When the protolysis reaction ZrCl$_{4}$(g) + CH$_{3}$C(O)OH(g) → Zr(CH$_{3}$C(O)O)Cl$_{3}$(g) + HCl(g) is calculated with ωB97X-D3(BJ), the entropy of activation at 298 K and 1 bar (singlet pathway, from separated reactants) is -162.1 J/(mol K) and the ΔZPE‡ (singlet, relative to separated reactants) is -8.1 kJ/mol.
We ran HSE06 on Hf replacing Si complexed with Hf replacing Si in low quartz (SiO$_{2}$) (charge -1, spin 1/2, about C1 symmetry, nucleus: Hf with 4 O at 1.95 to 1.98 Å, part of the defect and with the most spin) (remark: hardly checked against measurements for such a metal; the orbital term is left out, and may be large; the isotropic part lacks core polarization) and found that its isotropic component of the ¹⁷⁷Hf hyperfine tensor is 364 MHz and its dipolar ¹⁷⁷Hf hyperfine coupling constant T (A∥ = a$_{iso}$ + 2T) is 12.0 MHz.
We ran DD-PBE0 on HSE06 geometries on Zn replacing Al complexed with Zr replacing Al in alpha-Al$_{2}$O$_{3}$ (charge +1, spin 1/2, about C1 symmetry, nucleus: Al with 6 O at 1.85 to 2.02 Å, 2.02 Å from the atom with the most spin) (remark: the isotropic part lacks core polarization) and found that its ²⁷Al isotropic hyperfine coupling constant is -9.39 MHz and its axial part b of the aluminum-27 hyperfine interaction (A∥ = A$_{iso}$ + 2b) is 0.87 MHz.
We ran PBEsol ΔSCF on r2SCAN+rVV10 geometries on a surface O atom (bonded to 2 Hf, and to C of the adsorbate; level with the adsorbate-free surface's top heavy atom) beside intact adsorbed HCOOH on clean monoclinic HfO$_{2}$(001) surface (areal coverage of 0.95 per square nanometer) (remark: its lab check passed, but had no case like this; the surface is metastable, as it has a lower form; at best metastable, as a reacted form is lower; a bond of the surface opens) and found that its O 1s binding energy (referenced to the vacuum level of the adsorbate-free surface, calibrated to one measured line) is 537.57 eV and its O 1s chemical shift referenced to the substrate's own O 1s line is 1.38 eV.
We ran r2SCAN + one-dimensional multiphonon theory with HSE06 coupling on B on Si's site next to interstitial Si in diamond cubic Si (Fd-3m) (net spin 1 μB at charge 0 and 0 μB at charge -1) (remark: one charge is never the lowest (negative U); from an extrapolated curve; other routes probably dominate; such values missed their lab check badly, and real capture can be far faster) and found that its σ$_{p}$(T = 300 K) for direct multiphonon capture of a hole at a defect of charge -1 is 1.2e-16 cm².
When a Si dangling bond (backed by three Si, a model of the Pb1 centre) near the interface of interface between SiO$_{2}$ and Si(001) in model 2 (1.1 Å into the Si from interface 2, total charge 0, reaction: Si• + HF → Si-F + H) is calculated with r2SCAN + harmonic transition-state theory (remark: one path at one site in one model; the released atom ends up bonded, not free; an end point may not be fully relaxed; the products have a lower arrangement; only H's modes are counted; no tunnelling; not checked against measurements), the deuterium kinetic isotope effect (k$_{H}$/k$_{D}$) for the backward reaction at 125 °C is 2.2 and the deuterium kinetic isotope effect (k$_{H}$/k$_{D}$) for the backward reaction at 400 °C is 1.7.
When the etch step (*Ge)2(*GeH)Ge(OH) + HF(g) → (*Ge)(*GeH)GeF(OH) + *GeH (HF breaking the Ge-Ge back bond) on hydrogen-passivated Ge(100)-2×1 surface with one hydrogen atom on each dimer atom (A$_{cell}$ = 1.28 nm²) is calculated with r2SCAN+rVV10, the Ge-F distance at the transition state (a bond that the reaction forms) is 2.06 Å, the Ge-H distance at the transition state (a bond that the reaction forms) is 1.86 Å, the scissile F–H bond length in the transition structure is 1.12 Å, the TS bond distance of the Ge–Ge bond cleaved in the reaction is 3.11 Å and the TS imaginary frequency (lower bound) is 500 1/cm.
We ran HSE06 + transition-state theory with a kT/h prefactor on a Si_3≡C• defect near the interface of SiO$_{2}$ on the polar faces of 4H-SiC (0.8 Å into the 4H-SiC from interface 2, the C face, (000-1), of 4H-SiC against SiO2, total charge +1, reaction: among the atoms of C-H + H on an anion, a step that breaks O-H and forms C-H) (remark: one path at one site in one model; a more direct path may be much lower; the reactants have a lower arrangement; this method missed its lab check) and found that its log10 of the forward rate constant (s⁻¹) from the ZPE-corrected barrier at 125 °C is -3.5 and its log10 of the forward rate constant (s⁻¹) from the ZPE-corrected barrier at 400 °C is 3.5.
We ran HSE06 ΔSCF on r2SCAN geometries on a Ga atom (with a share of the trapped electrons; neighbours O at 1.83, 1.86 and 1.87 Å; nearest metal In at 2.75 Å; 1.43 Å from the defect) at an O vacancy with one H 4.0 Å away (charge -1; as H on metal; the missing O was bonded to 1 In, 1 Ga and 1 Zn; the metals nearest to the vacant site are Ga at 1.4 Å, In at 1.7 Å, Zn at 2.2 Å, Zn at 3.3 Å and In at 3.5 Å) in amorphous InGaZnO4 (remark: not checked against measurements; a learned potential made the glass; metals trap two of the electrons, and in HSE06 such forms are almost never as stable as charge +1; without the cell's charged background, about 0.2 eV higher per unit of positive charge) and found that its core-electron binding energy shift ΔCEBE of Ga 2p from the Ga mean in the defect-free film is -0.53 eV.
We ran B3LYP-D4/C-PCM on the first intermediate in the aqueous cleavage of the Si-N bond of Si(CH3)(NH2)2-NHSiH3 (a cluster model of SiCN) by F⁻ with NH4⁺ (3 further explicit waters, etchant at 1 mol/L, its parts already together, associative path; at this point: adduct) and found that its length of the Si–N bond to the leaving group is 1.744 Å, its interatomic distance between Si and F in the new bond is 1.741 Å and its angle between the newly formed bond and the leaving-group bond is 90 degrees.
We ran scalar-relativistic r2SCAN on a single gas-phase pair of neutral Re and Os atoms (lowest-energy state found, separate α and β spatial orbitals) and found that its net number of unpaired electrons at 0.45 Å is 3, its net number of unpaired electrons at 0.5 Å is 1, its net number of unpaired electrons at 0.6 Å is 1, its net number of unpaired electrons at 0.7 Å is 3, its net number of unpaired electrons at 0.8 Å is 3 and its net number of unpaired electrons at 0.9 Å is 3.
When an ordered monolayer of the thiol C6HF5S (R-SH → RS* + H*, R = pentafluorophenyl, H* on a surface anion) on bare AlN(10-10) (2.59 molecules per nm², 2 per cell) is calculated with rev-vdW-DF2 (remark: this kind of calculation missed its lab check; such tilts were far too large), the average tail tilt angle from the surface normal is 66.5 degrees.